First-principles data

HSE06 on r2SCAN geometries gives an O atom (bonded to 2 In and 1 Ga at 1.80 to 2.13 Å) in underdense amorphous InGaZnO4 of density 4.75 g/cm³ (undefected host, quenched structure no. 1) (remark: such values missed their lab check; a learned potential made the glass) a C_Q(¹⁷O) of 4.35 MHz.